Calculated properties

rev-vdW-DF2 gives an atomic Cl adlayer on the Ni/Si-terminated NiSi(010) surface (b < a < c) (periodic surface cell of 1.16 square nanometres) (remark: not checked against measurements) an average formation energy per adsorbate with respect to Cl2 gas, 0.9 adsorbates/nm² of -2.20 eV, an average formation energy per adsorbate with respect to Cl2 gas, 3.5 adsorbates/nm² of -2.19 eV, an average formation energy per adsorbate with respect to Cl2 gas, 5.2 adsorbates/nm² of -2.13 eV, an average formation energy per adsorbate with respect to Cl2 gas, 6.9 adsorbates/nm² of -2.00 eV, an average formation energy per adsorbate with respect to Cl2 gas, 8.7 adsorbates/nm² of -1.87 eV and an average formation energy per adsorbate with respect to Cl2 gas, 10.4 adsorbates/nm² of -1.70 eV.
r2SCAN + T-matrix and Boltzmann transport gives a Mg-on-Zr substitution in monoclinic ZrO2 (defect charge -2, concentration 1e20 cm⁻³, carrier-phonon scattering not included) (remark: this method missed its lab check on dopants that give free carriers; the defect's scattering is probably a little low; the host's anharmonic force constants fit less well than usual) a mean inverse phonon lifetime at 1.5 THz from defect-induced force-constant changes alone of 5.0 ns⁻¹, a mean inverse phonon lifetime at 2 THz from defect-induced force-constant changes alone of 25 ns⁻¹, a mean inverse phonon lifetime at 3 THz from defect-induced force-constant changes alone of 110 ns⁻¹, a mean inverse phonon lifetime at 4 THz from defect-induced force-constant changes alone of 110 ns⁻¹, a mean inverse phonon lifetime at 6 THz from defect-induced force-constant changes alone of 100 ns⁻¹ and a mean inverse phonon lifetime at 8 THz from defect-induced force-constant changes alone of 120 ns⁻¹.
rev-vdW-DF2 gives substitutional defect Te_S in an unsupported 1T-HfS2 sheet one monolayer thick (remark: one charge is never the lowest in HSE06 (negative U); such values missed their lab check) a charge-state transition level (+2/+1) referenced to the VBM of -0.54 eV, a charge-state transition level (+2/+1) under the CBM of 1.76 eV and an ε(+2/+1) vs. vacuum of -7.06 eV.
r2SCAN+rVV10 predicts that wurtzite AlN with Zn on 2.08% of the cation sites and O on 2.08% of the anion sites (stress-free, one quasi-random Al47ZnN47O cell, single domain) (remark: not checked against measurements) has a piezoelectric coefficient e33 of 1.50 C/m2, a piezoelectric coefficient e31 of -0.58 C/m2, a piezoelectric coefficient e15 of -0.32 C/m2 and a thin-film piezoelectric stress constant e31,f (clamped) of -1.01 C/m2.
optB88-vdW//r2SCAN+rVV10 predicts that Hf(NO3)4 adsorbed on a full inhibitor layer of aniline (bound by aniline → C6H6N* + ½ H2; 5.4 per nm²) on bare Cu(111) (1.48 nm² cell) (remark: not checked against measurements) has a molecular adsorption energy (negative if bound) of -0.67 eV.
LAK + Landauer transport predicts that fcc Ir asymmetric Σ75 grain boundary (3 -4 0)/(2 -11 10) (52.2°) with interstitial C (site 51 of 160, sorted from most to least stable with an ML potential, 0.9 solute atoms nm⁻²) (remark: the same calculation in r2SCAN missed its lab check on pure metals' clean boundaries) has a change in specific resistance relative to the clean grain boundary of 0.001 fΩ m², a RA product of 0.617 fΩ m², a mean reflection coefficient for electrons arriving from the (3 -4 0) grain of 55.5 %, a mean reflection coefficient for electrons arriving from the (2 -11 10) grain of 54.7 % and an area-normalised Landauer conductance, G/A of 0.8932 ×10¹⁵ S/m².
DFT (r2SCAN) gives a Ga atom (bonded to 4 O at 1.82 to 1.88 Å) (the highest in coupling of 3 such) in a-InGaZnO4 (low density, 4.75 g/cc) (non-defective cell, melt-quench realization 2) (remark: such values missed their lab check; a learned potential made the glass) a ⁷¹Ga C_Q of 13.3 MHz and a quadrupolar asymmetry parameter η_Q of 0.66.
rev-vdW-DF2 gives CH3CH2CH on CsCl-structured RuSi(110), mixed Ru/Si termination (remark: this method missed its lab check) a formation energy with CH4(g) and H2(g) as reference states of 2.35 eV.
r2SCAN + spin-orbit coupling + Boltzmann transport with a constant mean free path gives hexagonal Ta5N6 (P63/mcm) (at the r2SCAN equilibrium geometry) (remark: not checked against measurements) a Δρ_⊥/ρ_0 (orbital, averaged over three axes, Bλ = 100 T·nm) of 1.9 %, a Δρ_⊥/ρ_0 (orbital, averaged over three axes, Bλ = 1000 T·nm) of 49 %, an orbital magnetoresistance with field parallel to current (average of three axes, B times mean free path = 100 T nm) of 0.54 % and an orbital magnetoresistance with field parallel to current (average of three axes, B times mean free path = 1000 T nm) of 13 %.
LAK on r2SCAN geometries predicts that an In atom (neighbours O at 2.06, 2.08, 2.17, 2.20 and 2.22 Å; nearest metal Zn at 2.91 Å; 3.12 Å from the defect) at interstitial H (charge 0; as H on metal; nearest metals Zn at 1.8 Å, Zn at 1.8 Å, In at 3.0 Å, In at 3.1 Å and Zn at 3.2 Å) in amorphous In-Zn oxide (In:Zn = 1:2) (remark: a learned potential made the glass; the structure isn't a minimum in HSE06; this form is never the stable one in HSE06) has a spin-up minus spin-down s-electron count in the atomic PAW sphere of -0.001 electrons, a l = 1 projected spin population in the atom's PAW augmentation sphere of -0.001 electrons and a l = 2 spin population in the atom's PAW augmentation sphere of 0.000 electrons.
RPBE on rescaled r2SCAN geometries predicts that an isolated [110] nanowire with a diameter of 0.83 nm, made of cubic Nb (Im-3m) (periodic cell containing 14 atoms) (remark: not checked against measurements) has a per-atom excess energy E_exc vs. bulk (0 K) of 1.187 eV/atom and an effective surface energy γ_eff at 0 K (excess energy per nominal area) of 2.14 J/m².
PBE0-D3(BJ) predicts that the gas-phase reaction NbPhCl4 → NbCl4 + Ph (remark: not checked against measurements) has a bond strength as the dissociation enthalpy at T = 298 K of 200.4 kJ mol⁻¹ and a ΔS_rxn at 298 K and 1 bar of 182 J/(mol K).
DFT (r2SCAN) gives a Zn atom (bonded to 4 O and 2 H; to 4 O without the defect; 1.79 Å from the defect) at an O vacancy holding two H (charge 0; as two H on metals; the missing O was bonded to 2 Ga and 1 Zn; nearest metals Zn at 1.9 Å, Ga at 1.9 Å, Ga at 2.1 Å, Ga at 3.0 Å and Ga at 3.1 Å) in amorphous multicomponent oxide with In, Ga and Zn cations in a mole ratio of 1:1:4 (remark: such values missed their lab check; a learned potential made the glass; includes a lasting rearrangement of the glass) a ⁶⁷Zn quadrupolar coupling constant C_Q of 10.7 MHz and a quadrupolar asymmetry parameter η_Q of 0.77.
HSE06 on r2SCAN geometries gives a Ga atom (bonded to 6 O; 3.74 Å from the defect) at interstitial H (charge -1; as H on metal; nearest metals Ga at 1.7 Å, In at 2.0 Å, Ga at 3.1 Å, Ga at 3.2 Å and Ga at 3.2 Å) in amorphous In-Ga-O with In:Ga = 1:5 (remark: such values missed their lab check; a learned potential made the glass; usually not the lowest form at this charge; includes a lasting rearrangement of the glass) a ⁷¹Ga C_Q of -8.4 MHz.
RPBE//rev-vdW-DF2 gives the splitting of branched (star) C4* into C* and CCC* on Al3Ta(110) terminated by Al atoms (star-C4: three bare carbon atoms around a fourth) (remark: not checked against measurements) a ΔE of reaction with adsorbates at infinite separation of -0.47 eV.
r2SCAN+rVV10 predicts that the reaction C4H12NOSi* + H2O → C4H13NOSi + OH* at a full inhibitor layer of bis(dimethylamino)dimethylsilane (bound by SiMe2(NMe2)2 + H* → SiC4H12N* + C2H7N; 3.1 per nm²) on a-Ta2O5 (4.7 OH/nm²) (1.27 nm² periodic slab model) (remark: one patch of a glass that a learned potential made; the slab has a lower form) has a length of the new O-Ta bond in the product of 1.93 Å.
r2SCAN + spin-orbit coupling + Boltzmann transport with a constant mean free path predicts that orthorhombic Mo2NiB2 (Immm) (crystal structure from r²SCAN, cell edges a, b, c in order of increasing length) (remark: not checked against measurements) has a Δρ_⊥/ρ_0 (orbital, averaged over three axes, Bλ = 100 T·nm) of 2.2 %, a Δρ_⊥/ρ_0 (orbital, averaged over three axes, Bλ = 1000 T·nm) of 64 %, an orbital magnetoresistance with field parallel to current (average of three axes, B times mean free path = 100 T nm) of 1.0 % and an orbital magnetoresistance with field parallel to current (average of three axes, B times mean free path = 1000 T nm) of 22 %.
ωB97M-V//ωB97X-D3(BJ) predicts that the gas-phase dissociative electron attachment e⁻ + CrO2H(OiPr) → Cr(O)H(OiPr)⁻ + O (remark: not checked against measurements; the double hybrid and the other functionals disagree) has a thermochemical threshold at 0 K of 2.59 eV.
DFT (r2SCAN) gives an O atom (bonded to 3 In; 3.97 Å from the defect) at interstitial H (charge +1; as a hydroxyl; nearest metals Ga at 2.4 Å, In at 2.4 Å, Ga at 2.6 Å, Ga at 2.6 Å and In at 2.8 Å) in amorphous In-Ga-O with In:Ga = 2:1 (remark: such values missed their lab check; a learned potential made the glass; includes a lasting rearrangement of the glass) an oxygen-17 quadrupolar coupling C_Q of -3.66 MHz and a quadrupolar asymmetry parameter η_Q of 0.78.
r2SCAN+rVV10 gives adsorbed CH2F2 on bare Ru(0001) (molecularly adsorbed at 0.99 per nm²) an adsorption-induced deformation energy of the surface of 0.01 eV, an adsorbate distortion energy of 0.01 eV, an interaction energy between the deformed adsorbate and the deformed surface of -0.38 eV, a non-local dispersion part of the adsorption energy of -0.23 eV, a ΔE_ZPE on adsorption of 0.02 eV and a highest harmonic vibrational frequency of the adsorbate of 3121 1/cm.
ωB97M-V//r2SCAN+rVV10 predicts that CO2 on hydroxylated m-HfO2 (-111) with 2.3 on-top OH, 2.3 bridging OH and 2.3 co-adsorbed H2O molecules per nm² (molecularly adsorbed at 0.76 per nm²) (remark: not checked against measurements) has an adsorption energy (negative if bound) of -0.79 eV.
r2SCAN+rVV10 on rescaled r2SCAN geometries predicts that a N interstitial in tetragonal TiAl (P4/mmm) (1 bar N2 atmosphere, in the absence of compound formation) (remark: not checked against measurements; run without spin, though r2SCAN would give the crystal moments; beyond the dilute limit, so only a formal value) has a log₁₀ solubility of N (N/host atomic ratio) at 100 °C of 28.1, a log₁₀ solubility of N (N/host atomic ratio) at 400 °C of 13.4 and a log₁₀ solubility of N (N/host atomic ratio) at 800 °C of 6.7.
RPBE on rescaled rev-vdW-DF2 geometries gives substitutional Cl at the Mo site 2.3 Å below the Mo/Si-terminated (110) surface of tetragonal MoSi2 (optimized geometry has Cl off its nominal site) (remark: the same calculation in rev-vdW-DF2 missed its lab check on pure metals; a host atom moved far off its site; metastable, as a structure with a displaced host atom lies over 1 eV lower) a Cl-for-Mo substitutional energy with μ(Cl) = E(HCl, gas) − ½E(H2, gas) and μ(Mo) = E(solid Mo) per atom of 7.01 eV and a segregation energy ΔE_seg referenced to a like site 4.6 Å beneath the surface (negative values favour this site) of -0.38 eV.
HSE06 on r2SCAN geometries gives a Ga atom (bonded to 6 O; 4.00 Å from the defect) at an O vacancy (charge 0; the missing O was bonded to 3 Ga; nearest metals Ga at 1.4 Å, Ga at 1.5 Å, Ga at 2.3 Å, Ga at 3.2 Å and Ga at 3.6 Å) in amorphous Ga2O3 (remark: such values missed their lab check; a learned potential made the glass) a ⁷¹Ga C_Q of -18.7 MHz.